Compound  Symmetry  System  Method  Average nearest-neighbor distance ⟨d_NN⟩ [Å]  Film thickness measured between the outermost atomic centers [Å]  Minimum interatomic distance [Å]
orthorhombic AlAs3GaIn  Imm2, no. 44  (100) facet, 8.3 Å film  PBE  2.508  6.863  2.456